orthorhombic Zr6FeZn5 (space group Immm) by GGA-PBEsol -> formation energy from the elements -0.3 eV per atom
CoMn2TaO6 (space group P1) by TM (remark: doubtful: it includes the strain energy of another functional's geometry) -> formation energy from the elements -1.9 eV per atom
monoclinic Ti2HfMoC4 (space group C2/m), under biaxial strain of +1.5% in the (001) plane by optB86b-vdW -> computed band gap 0.0 eV
tetragonal AgHgCdSiS4 (space group I-4) by r2SCAN meta-GGA -> volume 24 Å³/atom